α-cristobalite SiO₂(101) slab terminated by 2.4 Me3SiO and 2.4 OH groups per nm² of surface, C atom (in C6H10; bonded to 2 C, and to Si of the surface) of reacted 3-hexyne (turned into C7H13 (with CH3 from the slab, on Si)), surface coverage 0.61 nm⁻² / PBEsol ΔSCF on r²SCAN+rVV10 geometries (remark: its lab check passed, but had no case like this; one of several forms of this termination; other products may be lower) / binding energy E_b of the carbon 1s level with respect to the vacuum level of the surface without adsorbates (calibrated to one measured line): 288.37 eV
amorphous InGaZnO4 of low density (5.53 g/cm³), O atom (bonded to 1 In, 1 Ga and 1 Zn at 1.89 to 2.16 Å), defect-free, quenched sample 2 / r²SCAN with semicore states (remark: such values missed their lab check; a learned potential made the glass) / oxygen-17 quadrupolar coupling C_Q: 4.20 MHz